We ran HSE06+D3(BJ) on trigonal Pt<sub>2</sub>PdSe<sub>6</sub> in P-31m (under +1.5% shear between [11-20] and [1-100]) and found that its calculated E<sub>g</sub> is 0.00 eV.